Crystal; Symmetry; Case; Method; Remark; Result; observed
rock-salt KBr; #225; -; DFT (PBEsol); -; "harmonic mean of the directional hole effective masses 1.265 m₀; VRH shear modulus G 8.16 GPa; VRH Young's modulus 20.83 GPa; elastic stiffness constant C11 36.99 GPa; elastic stiffness constant C12 4.81 GPa; elastic stiffness constant C44 4.98 GPa"; shear modulus 7.94 GPa (rock salt, 293 K, Hill average of single-crystal constants, resonance), Young's modulus 26.9 GPa (cubic, single crystal), C11 34.8 GPa (295 K), C12 5.8 GPa (NaCl type, single crystal, 298 K, adiabatic), C44 5.1 GPa (rock-salt, single crystal, 293 K)
zinc-blende ZnO; -; ε_[110] = +1.2%, uniaxial; DFT (PBEsol); -; "harmonic mean of the directional hole effective masses 0.331 m₀; VRH shear modulus G 39.09 GPa; VRH Young's modulus 107.6 GPa; strain energy per atom 0.468 meV/atom; σ (uniaxial, tension positive) 1.343 GPa"; "unstrained ZnO (P63mc): Young's modulus 127 GPa; unstrained ZnO (wurtzite, P63mc): hole mass 0.59 m_e (single value), shear modulus 45.55 GPa (single crystal, 293 K, Hill average from single-crystal constants, ultrasonic pulse)"
β-SiC; -; +1% (001) biaxial strain; DFT (PBEsol); -; "harmonic mean of the directional hole effective masses 0.483 m₀; strain energy per atom 2.371 meV/atom; mean biaxial stress (tension positive) 4.150 GPa"; unstrained SiC (3C, F-43m): hole mass 0.45 m_e
GeC; #166; ε_[0001] = -1.2%, uniaxial; RPBE; -; "harmonic mean of the directional hole effective masses 0.286 m₀; strain energy per atom 2.239 meV/atom; σ (uniaxial, tension positive) -4.614 GPa"; -
TiSiO₄; #82; in the GeSiO₄ lattice; LAK; doubtful; harmonic mean of the directional hole effective masses 4.950 m₀; -
rutile SnO2; P42/mnm; -; DFT (PBEsol); -; harmonic mean of the directional hole effective masses 1.397 m₀; -
BN; #216; -1% (111) biaxial strain; DFT-LDA; -; "harmonic mean of the directional hole effective masses 0.539 m₀; strain energy per atom 4.633 meV/atom; mean biaxial stress (tension positive) -11.67 GPa"; -
Li₂CN₂; #139; +1.5% (001) biaxial strain; r2SCAN meta-GGA; -; "harmonic mean of the directional hole effective masses 1.151 m₀; strain energy per atom 1.049 meV/atom; mean biaxial stress (tension positive) 0.987 GPa"; -